DFT results

| crystal | symmetry | method | result |
|---|---|---|---|
| SnCa2S | R-3m | r²SCAN+rVV10 | interband imaginary permittivity ε″ at 0.5 eV 0.00; interband imaginary permittivity ε″ at 0.75 eV 0.02; interband imaginary permittivity ε″ at 1 eV 0.37; interband imaginary permittivity ε″ at 1.25 eV 1.6; interband imaginary permittivity ε″ at 1.5 eV 14; interband imaginary permittivity ε″ at 2 eV 5.3 |
| NiGeAs4 | P21/c | r2SCAN meta-GGA | interband imaginary permittivity ε″ at 3 eV 22; interband imaginary permittivity ε″ at 5 eV 8.1 |
| RhIn6Ge2 | P-62m | r2SCAN meta-GGA | interband imaginary permittivity ε″ at 0.5 eV 98; interband imaginary permittivity ε″ at 0.75 eV 75; interband imaginary permittivity ε″ at 1 eV 68; interband imaginary permittivity ε″ at 1.25 eV 59; interband imaginary permittivity ε″ at 1.5 eV 47; interband imaginary permittivity ε″ at 2 eV 32 |
| Ba2InGa4Ge3 | P-4m2 | r2SCAN meta-GGA | interband imaginary permittivity ε″ at 3 eV 18; interband imaginary permittivity ε″ at 5 eV 5.9 |
| LaSr3Te4 | Cmmm | r²SCAN+rVV10 | interband imaginary permittivity ε″ at 0.5 eV 0.13; interband imaginary permittivity ε″ at 0.75 eV 1.0; interband imaginary permittivity ε″ at 1 eV 1.1; interband imaginary permittivity ε″ at 1.25 eV 1.6; interband imaginary permittivity ε″ at 1.5 eV 0.99; interband imaginary permittivity ε″ at 2 eV 0.48 |
| SnInFe3S2 | R-3m | r2SCAN meta-GGA | interband imaginary permittivity ε″ at 0.5 eV 32; interband imaginary permittivity ε″ at 0.75 eV 34; interband imaginary permittivity ε″ at 1 eV 34; interband imaginary permittivity ε″ at 1.25 eV 22; interband imaginary permittivity ε″ at 1.5 eV 15; interband imaginary permittivity ε″ at 2 eV 11 |
| Ga4IrRh2Sr | R-3m | r2SCAN meta-GGA | interband imaginary permittivity ε″ at 3 eV 10; interband imaginary permittivity ε″ at 5 eV 5.9 |
| Zn10Pd2Sc | Fmmm | r2SCAN meta-GGA | interband imaginary permittivity ε″ at 0.5 eV 134; interband imaginary permittivity ε″ at 0.75 eV 76; interband imaginary permittivity ε″ at 1 eV 45; interband imaginary permittivity ε″ at 1.25 eV 27; interband imaginary permittivity ε″ at 1.5 eV 18; interband imaginary permittivity ε″ at 2 eV 13 |
| PaRb8O6 | R-3 | r²SCAN+rVV10 | interband imaginary permittivity ε″ at 0.5 eV 0.00; interband imaginary permittivity ε″ at 0.75 eV 0.00; interband imaginary permittivity ε″ at 1 eV 0.04; interband imaginary permittivity ε″ at 1.25 eV 0.18; interband imaginary permittivity ε″ at 1.5 eV 0.19; interband imaginary permittivity ε″ at 2 eV 0.47 |
| Ti4GeC2As | P-6m2 | r2SCAN meta-GGA | interband imaginary permittivity ε″ at 0.5 eV 51; interband imaginary permittivity ε″ at 0.75 eV 34; interband imaginary permittivity ε″ at 1 eV 27; interband imaginary permittivity ε″ at 1.25 eV 29; interband imaginary permittivity ε″ at 1.5 eV 28; interband imaginary permittivity ε″ at 2 eV 16 |
| Pt2MgSc | P4/mmm | r2SCAN meta-GGA | interband imaginary permittivity ε″ at 0.5 eV 23; interband imaginary permittivity ε″ at 0.75 eV 37; interband imaginary permittivity ε″ at 1 eV 37; interband imaginary permittivity ε″ at 1.25 eV 21; interband imaginary permittivity ε″ at 1.5 eV 23; interband imaginary permittivity ε″ at 2 eV 23 |
| ScTi4S8 | R-3m | r2SCAN meta-GGA | interband imaginary permittivity ε″ at 3 eV 3.8; interband imaginary permittivity ε″ at 5 eV 10 |
| RhHoGe2 | Immm | r2SCAN meta-GGA | interband imaginary permittivity ε″ at 3 eV 12; interband imaginary permittivity ε″ at 5 eV 10 |
| Al4Ru | Cm | r2SCAN meta-GGA | interband imaginary permittivity ε″ at 0.5 eV 54; interband imaginary permittivity ε″ at 0.75 eV 39; interband imaginary permittivity ε″ at 1 eV 30; interband imaginary permittivity ε″ at 1.25 eV 27; interband imaginary permittivity ε″ at 1.5 eV 21; interband imaginary permittivity ε″ at 2 eV 20 |
| NbTiB3 | Cmcm | r2SCAN meta-GGA | interband imaginary permittivity ε″ at 0.5 eV 52; interband imaginary permittivity ε″ at 0.75 eV 42; interband imaginary permittivity ε″ at 1 eV 34; interband imaginary permittivity ε″ at 1.25 eV 32; interband imaginary permittivity ε″ at 1.5 eV 27; interband imaginary permittivity ε″ at 2 eV 21 |
| AlRh4Ti2Y | R-3m | r2SCAN meta-GGA | interband imaginary permittivity ε″ at 3 eV 16; interband imaginary permittivity ε″ at 5 eV 10 |
| In4Mg2Sr3 | C2/m | r2SCAN meta-GGA | interband imaginary permittivity ε″ at 0.5 eV 44; interband imaginary permittivity ε″ at 0.75 eV 32; interband imaginary permittivity ε″ at 1 eV 32; interband imaginary permittivity ε″ at 1.25 eV 27; interband imaginary permittivity ε″ at 1.5 eV 21; interband imaginary permittivity ε″ at 2 eV 18 |
| Ca2Zn6Si3 | P-62m | r2SCAN meta-GGA | interband imaginary permittivity ε″ at 0.5 eV 11; interband imaginary permittivity ε″ at 0.75 eV 22; interband imaginary permittivity ε″ at 1 eV 21; interband imaginary permittivity ε″ at 1.25 eV 12; interband imaginary permittivity ε″ at 1.5 eV 11; interband imaginary permittivity ε″ at 2 eV 19 |
| Ru3Sr2B5 | C2 | r2SCAN meta-GGA | interband imaginary permittivity ε″ at 3 eV 12; interband imaginary permittivity ε″ at 5 eV 8.1 |
| Pd7Y3Si4 | C2/m | r2SCAN meta-GGA | interband imaginary permittivity ε″ at 3 eV 11; interband imaginary permittivity ε″ at 5 eV 6.6 |
| GaAu2Sr2 | C2/c | r2SCAN meta-GGA | interband imaginary permittivity ε″ at 0.5 eV 74; interband imaginary permittivity ε″ at 0.75 eV 57; interband imaginary permittivity ε″ at 1 eV 36; interband imaginary permittivity ε″ at 1.25 eV 26; interband imaginary permittivity ε″ at 1.5 eV 21; interband imaginary permittivity ε″ at 2 eV 11 |
| AlTaMn2 | Fm-3m | r2SCAN meta-GGA | interband imaginary permittivity ε″ at 3 eV 17; interband imaginary permittivity ε″ at 5 eV 11 |
| Ga3AgCu4Y2 | P-4m2 | r2SCAN meta-GGA | interband imaginary permittivity ε″ at 3 eV 7.2; interband imaginary permittivity ε″ at 5 eV 7.3 |
| Zn3Ba4Ge5 | P-6m2 | r2SCAN meta-GGA | interband imaginary permittivity ε″ at 3 eV 10; interband imaginary permittivity ε″ at 5 eV 7.2 |
| SrRhAl9 | P63/mmc | r2SCAN meta-GGA | interband imaginary permittivity ε″ at 0.5 eV 53; interband imaginary permittivity ε″ at 0.75 eV 49; interband imaginary permittivity ε″ at 1 eV 50; interband imaginary permittivity ε″ at 1.25 eV 53; interband imaginary permittivity ε″ at 1.5 eV 40; interband imaginary permittivity ε″ at 2 eV 33 |
| Ta6Nb5Al | Immm | r2SCAN meta-GGA | interband imaginary permittivity ε″ at 3 eV 15; interband imaginary permittivity ε″ at 5 eV 16 |
| Ti2In5 | P4/mbm | r2SCAN meta-GGA | interband imaginary permittivity ε″ at 3 eV 18; interband imaginary permittivity ε″ at 5 eV 8.1 |
| Co9WTa2 | P4/mmm | r2SCAN meta-GGA | interband imaginary permittivity ε″ at 0.5 eV 22; interband imaginary permittivity ε″ at 0.75 eV 22; interband imaginary permittivity ε″ at 1 eV 27; interband imaginary permittivity ε″ at 1.25 eV 34; interband imaginary permittivity ε″ at 1.5 eV 40; interband imaginary permittivity ε″ at 2 eV 47 |
| Al4MgY | P-3m1 | r2SCAN meta-GGA | interband imaginary permittivity ε″ at 0.5 eV 93; interband imaginary permittivity ε″ at 0.75 eV 92; interband imaginary permittivity ε″ at 1 eV 66; interband imaginary permittivity ε″ at 1.25 eV 47; interband imaginary permittivity ε″ at 1.5 eV 40; interband imaginary permittivity ε″ at 2 eV 32 |
| PtIrHf | Cmcm | r2SCAN meta-GGA | interband imaginary permittivity ε″ at 0.5 eV 28; interband imaginary permittivity ε″ at 0.75 eV 20; interband imaginary permittivity ε″ at 1 eV 25; interband imaginary permittivity ε″ at 1.25 eV 32; interband imaginary permittivity ε″ at 1.5 eV 29; interband imaginary permittivity ε″ at 2 eV 19 |
| DyWC2 | Pnma | r2SCAN meta-GGA | interband imaginary permittivity ε″ at 0.5 eV 53; interband imaginary permittivity ε″ at 0.75 eV 38; interband imaginary permittivity ε″ at 1 eV 22; interband imaginary permittivity ε″ at 1.25 eV 13; interband imaginary permittivity ε″ at 1.5 eV 12; interband imaginary permittivity ε″ at 2 eV 18 |
| SnInNi3S2 | R-3m | r2SCAN meta-GGA | interband imaginary permittivity ε″ at 3 eV 13; interband imaginary permittivity ε″ at 5 eV 6.7 |